First-principles data

AsPV₂O₈ (space group Amm2, #38) by revTPSS (remark: doubtful: it includes the strain energy of another functional's geometry) → energy of mixing from PVO4 and AsVO4 in the Cmcm structure 7.501 meV/atom